1. Bi2NiMnO6 (space group R3): r²SCAN+U number of electrons in occupied 6s states per Bi atom 1.8, centroid of the occupied Bi 6s PDOS (E_VBM = 0) -8.52 eV, number of electrons in occupied 6p states per Bi atom 1.3, centroid of the occupied Bi 6p PDOS (E_VBM = 0) -3.86 eV, number of electrons in occupied 3d states per Ni atom 8.2, centroid of the occupied Ni 3d PDOS (E_VBM = 0) -3.08 eV
2. AuC₃Nb₄ (space group P6₃/mmc, No. 194): r²SCAN number of electrons in occupied 4d states per Nb atom 4.0, centre of gravity of the occupied Nb 4d states with respect to the Fermi energy -3.77 eV, number of electrons in occupied 5d states per Au atom 9.6, centre of gravity of the occupied Au 5d states with respect to the Fermi energy -4.72 eV, number of electrons in occupied 2p states per C atom 3.2, centre of gravity of the occupied C 2p states with respect to the Fermi energy -4.55 eV
3. Br₆KNiPu (space group P3̄1c, No. 163): r²SCAN+U number of electrons in occupied 3p states per K atom 6.0, centroid of the occupied K 3p PDOS (E_VBM = 0) -12.82 eV, number of electrons in occupied 3d states per Ni atom 8.3, centroid of the occupied Ni 3d PDOS (E_VBM = 0) -4.01 eV, number of electrons in occupied 6d states per Pu atom 1.8, number of electrons in occupied 5f states per Pu atom 5.2
4. AlCo₃Sc₂ (space group R3̄m, No. 166): r²SCAN number of electrons in occupied 3d states per Sc atom 1.9, centre of gravity of the occupied Sc 3d states with respect to the Fermi energy -1.99 eV, number of electrons in occupied 3d states per Co atom 7.8, centre of gravity of the occupied Co 3d states with respect to the Fermi energy -2.56 eV, number of electrons in occupied 3p states per Al atom 2.7, centre of gravity of the occupied Al 3p states with respect to the Fermi energy -3.11 eV
5. C₆H₁₈O₈P₂Zn (space group C2/c, No. 15): r²SCAN+rVV10 number of electrons in occupied 3d states per Zn atom 9.9, centroid of the occupied Zn 3d PDOS (E_VBM = 0) -3.54 eV, number of electrons in occupied 1s states per H atom 0.6, centroid of the occupied H 1s PDOS (E_VBM = 0) -4.23 eV, number of electrons in occupied 2p states per C atom 3.2, centroid of the occupied C 2p PDOS (E_VBM = 0) -3.12 eV
6. Cu₂La₂Si (space group Cmmm, No. 65): r²SCAN number of electrons in occupied 3p states per Si atom 3.0, centre of gravity of the occupied Si 3p states with respect to the Fermi energy -1.83 eV
7. AsGa₂Pd₈ (space group C2/m, No. 12): r²SCAN number of electrons in occupied 4d states per Pd atom 9.3, centre of gravity of the occupied Pd 4d states with respect to the Fermi energy -2.88 eV, number of electrons in occupied 4s states per Ga atom 1.2, centre of gravity of the occupied Ga 4s states with respect to the Fermi energy -7.13 eV, number of electrons in occupied 4p states per Ga atom 2.0, centre of gravity of the occupied Ga 4p states with respect to the Fermi energy -3.82 eV
8. La2AuZnGe2 (space group Pmm2): r²SCAN number of electrons in occupied 3d states per Zn atom 9.9, centre of gravity of the occupied Zn 3d states with respect to the Fermi energy -7.52 eV, number of electrons in occupied 4s states per Ge atom 1.5, centre of gravity of the occupied Ge 4s states with respect to the Fermi energy -8.65 eV, number of electrons in occupied 4p states per Ge atom 3.3, centre of gravity of the occupied Ge 4p states with respect to the Fermi energy -2.40 eV
9. Fe₈N (space group I4/mmm, No. 139): r²SCAN number of electrons in occupied 3d states per Fe atom 6.7, centre of gravity of the occupied Fe 3d states with respect to the Fermi energy -2.60 eV, number of electrons in occupied 2p states per N atom 4.3, centre of gravity of the occupied N 2p states with respect to the Fermi energy -6.65 eV
10. RhRuTa₆ (space group I4/mmm, No. 139): r²SCAN number of electrons in occupied 5d states per Ta atom 3.9, centre of gravity of the occupied Ta 5d states with respect to the Fermi energy -2.53 eV, number of electrons in occupied 4d states per Ru atom 7.3, centre of gravity of the occupied Ru 4d states with respect to the Fermi energy -3.20 eV, number of electrons in occupied 4d states per Rh atom 8.2, centre of gravity of the occupied Rh 4d states with respect to the Fermi energy -3.66 eV
11. B₆MgO₁₂Ra₂ (space group R3̄, No. 148): r²SCAN number of electrons in occupied 2p states per B atom 1.1, centroid of the occupied B 2p PDOS (E_VBM = 0) -4.86 eV, number of electrons in occupied 2p states per O atom 5.0, centroid of the occupied O 2p PDOS (E_VBM = 0) -2.78 eV
12. B₄Ni₄Zr (space group P4₂/nmc, No. 137): r²SCAN number of electrons in occupied 4d states per Zr atom 2.9, centre of gravity of the occupied Zr 4d states with respect to the Fermi energy -3.18 eV, number of electrons in occupied 3d states per Ni atom 8.7, centre of gravity of the occupied Ni 3d states with respect to the Fermi energy -2.91 eV, number of electrons in occupied 2p states per B atom 2.7, centre of gravity of the occupied B 2p states with respect to the Fermi energy -4.90 eV
13. Bi₃LaNi₄O₁₂ (space group P1, No. 1): r²SCAN+U number of electrons in occupied 5d states per La atom 1.2, centroid of the occupied La 5d PDOS (E_VBM = 0) -3.44 eV, number of electrons in occupied 4f states per La atom 0.2, centroid of the occupied La 4f PDOS (E_VBM = 0) -2.27 eV, number of electrons in occupied 6s states per Bi atom 1.4, centroid of the occupied Bi 6s PDOS (E_VBM = 0) -9.06 eV
14. Na4(O2)3 (space group Cc): r²SCAN number of electrons in occupied 2p states per O atom 4.4, centre of gravity of the occupied O 2p states with respect to the Fermi energy -4.03 eV
15. BrScSe (space group Pmmn, No. 59): r²SCAN+rVV10 number of electrons in occupied 3d states per Sc atom 1.6, number of electrons in occupied 4p states per Se atom 4.7, centroid of the occupied Se 4p PDOS (E_VBM = 0) -2.07 eV, number of electrons in occupied 4p states per Br atom 5.4, centroid of the occupied Br 4p PDOS (E_VBM = 0) -2.58 eV
16. Ag₂AsScSe₄ (space group Imma, No. 74): r²SCAN number of electrons in occupied 4d states per Ag atom 9.9, centroid of the occupied Ag 4d PDOS (E_VBM = 0) -3.86 eV, number of electrons in occupied 3d states per Sc atom 1.6, number of electrons in occupied 4s states per As atom 1.9, centroid of the occupied As 4s PDOS (E_VBM = 0) -10.72 eV, number of electrons in occupied 4p states per As atom 2.7
17. IrRhRuW (space group Pmmm, No. 47): r²SCAN number of electrons in occupied 5d states per Ir atom 7.8, centre of gravity of the occupied Ir 5d states with respect to the Fermi energy -3.82 eV
18. Y3Ga12Al (space group P4/mmm): r²SCAN number of electrons in occupied 4d states per Y atom 2.4, centre of gravity of the occupied Y 4d states with respect to the Fermi energy -2.72 eV, number of electrons in occupied 4s states per Ga atom 1.1, centre of gravity of the occupied Ga 4s states with respect to the Fermi energy -5.94 eV, number of electrons in occupied 4p states per Ga atom 1.9, centre of gravity of the occupied Ga 4p states with respect to the Fermi energy -3.62 eV
19. La2RuIr3Si4 (space group P-4m2): r²SCAN number of electrons in occupied 5d states per La atom 2.2, centre of gravity of the occupied La 5d states with respect to the Fermi energy -3.05 eV, number of electrons in occupied 4f states per La atom 0.2, centre of gravity of the occupied La 4f states with respect to the Fermi energy -2.09 eV, number of electrons in occupied 4d states per Ru atom 7.5, centre of gravity of the occupied Ru 4d states with respect to the Fermi energy -2.44 eV
20. Al₂RhY (space group Cmcm, No. 63): r²SCAN number of electrons in occupied 4d states per Y atom 2.0, centre of gravity of the occupied Y 4d states with respect to the Fermi energy -2.44 eV, number of electrons in occupied 4d states per Rh atom 8.5, centre of gravity of the occupied Rh 4d states with respect to the Fermi energy -2.85 eV, number of electrons in occupied 3p states per Al atom 2.2, centre of gravity of the occupied Al 3p states with respect to the Fermi energy -2.87 eV
21. Sc5SbTe4 (space group Immm): r²SCAN+rVV10 number of electrons in occupied 3d states per Sc atom 2.0, centre of gravity of the occupied Sc 3d states with respect to the Fermi energy -2.83 eV, number of electrons in occupied 5s states per Sb atom 1.6, centre of gravity of the occupied Sb 5s states with respect to the Fermi energy -10.22 eV, number of electrons in occupied 5p states per Sb atom 4.1, centre of gravity of the occupied Sb 5p states with respect to the Fermi energy -3.23 eV
22. BaN₄Ni₂ (space group Cmmm, No. 65): r²SCAN number of electrons in occupied 5p states per Ba atom 6.0, centre of gravity of the occupied Ba 5p states with respect to the Fermi energy -14.32 eV, number of electrons in occupied 3d states per Ni atom 8.6, centre of gravity of the occupied Ni 3d states with respect to the Fermi energy -2.23 eV, number of electrons in occupied 2p states per N atom 3.3, centre of gravity of the occupied N 2p states with respect to the Fermi energy -7.23 eV
23. InMn₂Zr₂ (space group Cmmm, No. 65): r²SCAN number of electrons in occupied 4d states per Zr atom 3.2, centre of gravity of the occupied Zr 4d states with respect to the Fermi energy -1.79 eV, number of electrons in occupied 3d states per Mn atom 5.5, centre of gravity of the occupied Mn 3d states with respect to the Fermi energy -3.00 eV, number of electrons in occupied 5s states per In atom 1.2, centre of gravity of the occupied In 5s states with respect to the Fermi energy -6.19 eV
24. NbPt₈Ta₂ (space group C2/m, No. 12): r²SCAN number of electrons in occupied 5d states per Ta atom 3.8, centre of gravity of the occupied Ta 5d states with respect to the Fermi energy -3.85 eV, number of electrons in occupied 4d states per Nb atom 4.1, centre of gravity of the occupied Nb 4d states with respect to the Fermi energy -3.54 eV, number of electrons in occupied 5d states per Pt atom 8.9, centre of gravity of the occupied Pt 5d states with respect to the Fermi energy -4.00 eV